Computed values

crystal & symmetry & functional & remark & result \\
\hline
Ta3VMoSe10 & R3m & r²SCAN+rVV10 & metallic, and in good metals electrons carry most of the heat & bulk over shear modulus 1.62; longitudinal sound speed 3.34 km/s; transverse sound speed 1.94 km/s; mean sound speed 2.16 km/s; Debye temperature 231 K; minimum lattice thermal conductivity 0.52 W/(m K) \\
NbRuSn & P-62m & r2SCAN & - & reflectance (450 nm) 58 %; reflectance (550 nm) 57 %; reflectance (633 nm) 55 %; reflectance (650 nm) 55 % \\
BaCaAgBi & F-43m & r²SCAN+rVV10 & - & mean Bader charge (Ba) 1.18 e; mean Bader charge (Ca) 1.38 e; mean Bader charge (Ag) -0.94 e; mean Bader charge (Bi) -1.62 e \\
Rb3K3HgF8 & R-3m & HSE06 & - & calculated least direct gap 5.21 eV; calculated band gap with spin-orbit coupling 5.09 eV; calculated least direct gap with spin-orbit coupling 5.11 eV \\